Computed values

Calculations on a Ti substitutional on Si paired with an interstitial H atom in β-Si₃N₄ (charge -2, spin 1/2, about Cs symmetry) with PBEsol on HSE06 geometries yield a total net spin on hydrogen atoms of 0.01 electrons, a total net spin on nitrogen atoms of 0.16 electrons, a total net spin on silicon atoms of 0.10 electrons and a total net spin on titanium atoms of 0.72 electrons.